palmierite-type Ba$_{3}$Nb$_{2}$O$_{8}$ by HSE06@PBE → computed band gap 6.12 eV
GeSiO4 (Cmmm) by PBE → computed band gap 2.43 eV
HgBe3S2Se2 (P3m1) by HSE06@PBE → computed band gap 2.42 eV
In2SeS, sheet, +0.5% biaxial strain in its plane by HSE06@PBE → computed band gap 2.18 eV
In$_{3}$P$_{2}$As (No. 25), -1% isotropic strain within the (001) plane by PBE0 → computed band gap 1.67 eV
CsScSeTe (No. 25) by PBEsol → computed band gap 1.33 eV
Mg$_{2}$Zn$_{5}$O$_{7}$ (No. 160), at p = 8 GPa by AM05 → computed band gap 1.11 eV
Pb2Bi2Se5 (P-3m1), +1% biaxial strain in the (0001) plane by HSE06@PBE → computed band gap 0.76 eV
ordered In$_{0.25}$Al$_{0.75}$Sb (No. 38) by PBE → computed band gap 0.67 eV
K$_{3}$SbTe$_{4}$ (No. 217) by B3LYP (remark: doubtful: the step to a band edge, which was taken from another method's bands, may not hold here) → computed band gap 1.32 eV
TaNbO$_{5}$ (No. 63), at p = 8 GPa by HSE06@PBE → computed band gap 4.44 eV
hexagonal WMo2ReSe8 (P-6m2, hexagonal), biaxially strained by -1% in the (0001) plane by PBE+D3(BJ) → computed band gap 0.00 eV